Task: estimate the PBEsol result for ordered Sn0.5Ge0.5S0.5Se0.5 (R3m) (remark: doubtful).
Answer: hole mass (harmonic mean over directions) 0.259 m_e

Task: estimate the PBE result for ordered KAl0.5In0.5Te2 (I-42m).
Answer: hole mass (harmonic mean over directions) 0.612 m_e

Q: What does PBEsol give for Br3I3Rb2S (R3m)?
A: The hole mass (harmonic mean over directions) is 0.818 m_e and the highest zone-centre vibration of the computed cell is 283.7 cm⁻¹.

Task: estimate the PBE+D3(BJ) result for a freestanding sheet of BiSbTe3 (R3m) (number of layers: 3).
Answer: hole mass (harmonic mean over directions) 0.365 m_e

Task: estimate the r2SCAN+D3(BJ) result for a sheet of Sn3SSe5 (Cm) (2 layers).
Answer: hole mass (harmonic mean over directions) 0.396 m_e

Q: What does LDA give for ordered Mg0.5Zn0.5Al2S4 (F-43m) (remark: doubtful)?
A: The hole mass (harmonic mean over directions) is 0.689 m_e.

Q: What does rev-vdW-DF2 give for a freestanding sheet of SeTeW (Pnnm) (number of layers: 2)?
A: The hole mass (harmonic mean over directions) is 0.461 m_e.

Q: What does LDA give for Cu3InO6Sc2 (C2/m) (remark: doubtful)?
A: The hole mass (harmonic mean over directions) is 2.845 m_e.

Q: What does LDA give for I4PbSn (P2/m)?
A: The hole mass (harmonic mean over directions) is 0.661 m_e.

Q: What does PBE+U give for ScLaBiFeO6 (R3) (remark: not the ground state)?
A: The hole mass (harmonic mean over directions) is 1.547 m_e and the largest spin moment on one atom is 4.102 μB.

Task: estimate the LDA result for AsSb3Sc4Se8Te4 (R3m).
Answer: hole mass (harmonic mean over directions) 0.212 m_e and energy of mixing from ScSbSe2Te and ScAsSe2Te in the R3m structure 1.919 meV/atom

Q: What does PBE give for ScTaO4 (scandium tantalate) (C2/m) (remark: doubtful)?
A: The hole mass (harmonic mean over directions) is 7.362 m_e.

Task: estimate the PBE+D3(BJ) result for Bi2InSbSe5Te (Cm).
Answer: hole mass (harmonic mean over directions) 0.210 m_e and energy of mixing from Bi2InSbTe6 and Bi2InSbSe6 in the Cm structure 6.483 meV/atom

Task: estimate the PBEsol result for ordered K0.6Na0.4Cl (Immm).
Answer: hole mass (harmonic mean over directions) 1.820 m_e, shear modulus (Hill average) 11.21 GPa and Young's modulus (Hill average) 28.56 GPa

Q: What does revPBE give for O5TiW (Pmn2_1)?
A: The hole mass (harmonic mean over directions) is 2.397 m_e.

Q: What does r²SCAN give for LaLu2YO6 (Pm)?
A: The hole mass (harmonic mean over directions) is 1.051 m_e.